Calculations on Al₄Fe₅In in P4/mmm with PBEsol yield a volume of 12.4 Å³ per atom.
With r2SCAN, we obtain for C₂Mo₂N₃Ru₃ in R3m (under 16 GPa) a volume of 9.7 Å³ per atom.
Calculations on FeO₆Pb₂Zn in R3 (+1.5% axial strain in the [0001] direction) with PBEsol yield a volume of 12.5 Å³ per atom.
With r2SCAN, we obtain for CGaTa₂ MAX phase (under 8 GPa) a volume of 13.7 Å³ per atom.
Calculations on CGeSn₈ in R3m (under 0.5 GPa) with GFN1-xTB (tight binding) yield a volume of 27.8 Å³ per atom.
Calculations on BaAgCuPb2 in P4/nmm with PET-MAD-S 1.6 (machine-learned potential) yield a volume of 26.7 Å³ per atom.
With r2SCAN, we obtain for SrAg4Zn in P-6m2 (+1% biaxial strain in the (0001) plane) a volume of 21.4 Å³ per atom.
With PBEsol, we obtain for Nb5Ag2 in I4/mmm (-2.4% biaxial strain in the (110) plane) a volume of 16.9 Å³ per atom.